Computed values

## zinc-blende GaAs [F-43m], Na_{Ga} defect, charge -1, spin 1/2, about C3v symmetry, nucleus: As with 3 Ga at 2.44 Å and 1 Na at 2.68 Å, with the most spin
PBEsol on HSE06 geometries results
remark: the isotropic part lacks core polarization; in a test radical the isotropic part was over 25% off the all-electron value
A_iso(⁷⁵As): 41.6 MHz
⁷⁵As anisotropic HFCC (A∥ − A_iso)/2: 131 MHz